Q: What does PBE give for Cu substituting for Fe in FeNiSi4 [R-3m] (1 in 4)?
A: The density of states within about 0.4 eV of the Fermi level is 0.302 states/eV per atom.

Q: What does PBEsol give for Sc on the Zr site (ScZr) in Zr2CSn MAX phase [P63/mmc] (25% Sc doping)?
A: The density of states within about 0.4 eV of the Fermi level is 0.367 states/eV per atom.

Q: What does PBEsol give for neutral antisite Si on the Ge sublattice (SiGe) in Ni4GeSi3 [Pm] (32-atom host supercell)?
A: The density of states within about 0.4 eV of the Fermi level is 0.304 states/eV per atom.

Task: estimate the r²SCAN result for Br on the N site (BrN) in NaCl-type thorium mononitride (1 of 16 replaced).
Answer: density of states within about 0.4 eV of the Fermi level 0.424 states/eV per atom

Task: estimate the revPBE result for CuRh2S4 (copper rhodium sulfide) [I41/amd] (remark: doubtful).
Answer: density of states within about 0.4 eV of the Fermi level 0.507 states/eV per atom

Q: What does PBE give for a neutral Nb-on-Ti antisite in TiTaNbC3 [Imm2] (30-atom cell)?
A: The density of states within about 0.4 eV of the Fermi level is 0.312 states/eV per atom.

Task: estimate the PBE result for Sr substituting for K in KBi2 [I41/amd] (under +3.6% of biaxial strain in the (001) plane, 25% Sr) (remark: doubtful).
Answer: density of states within about 0.4 eV of the Fermi level 0.436 states/eV per atom

Task: estimate the PBE result for a neutral Hf vacancy in HfMoPb2S4 [P-6m2] (32-atom cell).
Answer: density of states within about 0.4 eV of the Fermi level 0.405 states/eV per atom

Task: estimate the PBE result for the (11-20) surface of NiAs-type NiTe [P63/mmc] (4.0 Å film) (remark: doubtful).
Answer: density of states within about 0.4 eV of the Fermi level 1.063 states/eV per atom

Q: What does r²SCAN give for intermetallic Ag5CuSn2 [P21/m] (remark: doubtful)?
A: The density of states within about 0.4 eV of the Fermi level is 0.234 states/eV per atom.

Q: What does PBEsol give for neutral O in an interstitial position (O_i) in MnP-type platinum silicide (32-atom host supercell)?
A: The density of states within about 0.4 eV of the Fermi level is 0.214 states/eV per atom.

Q: What does PBE give for AuCu2AsSe2S2 [Cmm2]?
A: The density of states within about 0.4 eV of the Fermi level is 0.547 states/eV per atom and the energy of mixing from AuCu2AsS4 and AuCu2AsSe4 in the P-42m structure is 3.951 meV/atom.

Task: estimate the PBEsol result for TiNbN2 (titanium niobium nitride) [Pmm2].
Answer: density of states within about 0.4 eV of the Fermi level 0.559 states/eV per atom

Q: What does PBE give for Zr2Ti3N5 (zirconium titanium nitride) [R-3m]?
A: The density of states within about 0.4 eV of the Fermi level is 0.398 states/eV per atom.

Q: What does PBE give for Pd4SiGe3 [I4mm]?
A: The density of states within about 0.4 eV of the Fermi level is 0.274 states/eV per atom.

Q: What does PBEsol give for Zn on the Ga site (ZnGa) in Fe6Ga2C (iron gallium carbide) [P4/mmm] (25% Zn doping)?
A: The density of states within about 0.4 eV of the Fermi level is 0.815 states/eV per atom, the spin polarisation near the Fermi level is -47.47 %, the net spin moment of the cell is 21.17 μB and the largest spin moment on one atom is 2.243 μB.